DFT results

Formula & System & Functional & Mean surface energy γ [J/m^2] & Directionally averaged mean tensile surface stress f [N/m] \\
\hline
L12 VPd3 & (110) face, VPd-terminated, with 2 Pd beneath and, on the other side, terminated by 2 Pd, with VPd beneath & r2SCAN & 1.89 & 1.4 \\